## gaseous WCl3(OH), name: trichloro(hydroxo)tungsten
binary-encounter-Bethe (BEB) theory on Hartree-Fock orbitals with an ωB97M-V threshold results
remark: not checked against measurements; Hartree-Fock's electronic state may differ from DFT's
electron-impact ionization rate coefficient (Maxwellian electrons, kT = 2 eV): 3e-16 m³/s
electron-impact ionization rate coefficient (Maxwellian electrons, kT = 3 eV): 2.5e-15 m³/s
electron-impact ionization rate coefficient (Maxwellian electrons, kT = 5 eV): 1.7e-14 m³/s
electron-impact ionization rate coefficient (Maxwellian electrons, kT = 10 eV): 9.6e-14 m³/s

## B–H bond scission in adsorbed BH to give adatoms on fluorine-precovered Ir(211) (14.6 F atoms/nm²), surface cell area 1.09 nm²
harmonic transition-state theory on optB88-vdW//rev-vdW-DF2 results
remark: the same calculation in rev-vdW-DF2 missed its lab check on clean surfaces' barriers; the layer rearranges into a higher form than its reference, and a lower one may exist; the layer has a lower arrangement that the search missed; the layer rearranges into a lower form than its reference
log10 of the forward rate constant in s⁻¹ (200 °C): 0.9
log10 of the forward rate constant in s⁻¹ (300 °C): 3.0
log10 of the forward rate constant in s⁻¹ (400 °C): 4.5